DFT results

| formula | space group | case | functional | atomic volume [Å³ per atom] |
|---|---|---|---|---|
| ordered Ga0.75Al0.25P | P-4m2 | (001) biaxial strain, ε = -1.5% | LAK | 20.6 |
| MgGeP2 | I-42d | - | LDA | 21.4 |